Simulation summary

According to PET-OMat-S (machine-learned potential), CoCu<sub>2</sub> (P-3m1) has a bulk modulus of 157 GPa.

At the SevenNet-0 (machine-learned potential) level, Ba<sub>2</sub>TiGeO<sub>6</sub> (P4/mmm) shows a bulk modulus of 153 GPa.

According to PET-MAD-S 1.6 (machine-learned potential), Al<sub>5</sub>N<sub>2</sub>Sb<sub>3</sub> (Cm) has a bulk modulus of 58 GPa.

At the r2SCAN meta-GGA level, Nb3Si2 (P4/mbm) shows a bulk modulus of 203 GPa.

According to HSE06 hybrid DFT, CdHfNbC (P2/m) has a bulk modulus of 136 GPa.

At the SevenNet-l3i5 (machine-learned potential) level, Fe<sub>3</sub>NiSi<sub>4</sub> (R3) shows a bulk modulus of 217 GPa.

According to GGA-PBEsol, L12 Fe3Pt (Pm-3m) has a bulk modulus of 183 GPa.

At the PET-OMat-S (machine-learned potential) level, RuGe<sub>2</sub> (Cmce) shows a bulk modulus of 133 GPa.

At the MACE-MPA-0 (machine-learned potential) level, Mg3Y3PtCoAl (P-6) shows a bulk modulus of 60 GPa.

According to GGA-PBEsol, ordered Mg<sub>0.25</sub>Cd<sub>0.25</sub>Hg<sub>0.5</sub>S (Pmm2) (on the lattice of MgCdHg2Se4) has a bulk modulus of 30 GPa.

According to MACE-MPA-0 (machine-learned potential), HfNiGeSi (P4/nmm) has a bulk modulus of 125 GPa.

At the rev-vdW-DF2 level, BaPbI (R-3m) shows a bulk modulus of 18 GPa.

At the HSE06 hybrid DFT level, IrSe2 (Pa-3) shows a bulk modulus of 156 GPa.

According to MACE-MPA-0 (machine-learned potential), MnPt<sub>2</sub> (I4<sub>1</sub>/amd) has a bulk modulus of 193 GPa.

At the PET-MAD-S 1.6+D3(BJ) (machine-learned potential) level, CsNaLiSb (P21/m) shows a bulk modulus of 12 GPa.

At the GGA-PBEsol level, InCrGaF6 (C2) shows a bulk modulus of 31 GPa.

According to PET-OMat-S (machine-learned potential), Cr<sub>2</sub>RhCu (P4/mmm) has a bulk modulus of 224 GPa.

At the PET-OMat-S (machine-learned potential) level, La<sub>2</sub>Ni<sub>4</sub>AlSi<sub>3</sub> (P-4m2) shows a bulk modulus of 117 GPa.

According to GGA-PBEsol, NbPd5Si (P4/mmm) has a bulk modulus of 206 GPa.

At the HSE06 hybrid DFT level, CsAlS<sub>2</sub> (C2/c) shows a bulk modulus of 16 GPa.

According to PET-OMat-S (machine-learned potential), LaYAl2 (P4/mmm) has a bulk modulus of 56 GPa.

According to MACE-MPA-0 (machine-learned potential), In<sub>2</sub>Ga<sub>2</sub>SnO<sub>8</sub> (C2/m) (remark: doubtful: it relaxed to a cell whose proportions differ from the given one's by over 8%) has a bulk modulus of 84 GPa.

According to PET-OMAD-S (machine-learned potential), Re<sub>2</sub>GaC (P-6m2) has a bulk modulus of 270 GPa.

At the PET-OMat-S (machine-learned potential) level, Sc<sub>4</sub>ZrHg (P4/mmm) shows a bulk modulus of 63 GPa.